{"formula": "NiAl (nickel monoaluminide)", "sg": "#221", "case": "random substitution of aluminum by tungsten, concentration 6% on the aluminum sublattice, 2.8 per 100 sites overall, frozen ions, orientationally averaged", "xc": "r2SCAN + Kubo-Greenwood on PBEsol geometries", "ρ_0 [uOhm cm]": 46.1, "ratio of residual resistivity ρ_0 to defect content [μΩ cm per % of sites]": 16}
{"formula": "Rh", "sg": "Fm-3m", "case": "randomly placed Mg atoms on Rh sites, 2.9 per 100 lattice sites, atoms at rest, averaged over directions", "xc": "PBEsol + Kubo-Greenwood", "ρ_0 [uOhm cm]": 9.4, "ratio of residual resistivity ρ_0 to defect content [μΩ cm per % of sites]": 3.3}
{"formula": "Mo (molybdenum)", "sg": "#229", "case": "random substitution of molybdenum by chromium, concentration of 25.0 per 100 lattice sites, magnetic moments initialized parallel, no lattice vibrations, isotropic average, spin-up and spin-down channels conducting in parallel", "xc": "PBEsol + Kubo-Greenwood", "remark": "spin mixing could raise it; functionals differ widely on it; from only two cells", "ρ_0 [uOhm cm]": 3.5, "ratio of residual resistivity ρ_0 to defect content [μΩ cm per % of sites]": 0.14}
{"formula": "Ru (ruthenium)", "sg": "#194", "case": "random substitution of ruthenium by tantalum, mean over directions with stationary atoms, 12.0 defects for every 100 sites of the host lattice", "xc": "PBEsol + Kubo-Greenwood", "ρ_0 [uOhm cm]": 35.9, "ratio of residual resistivity ρ_0 to defect content [μΩ cm per % of sites]": 3.0}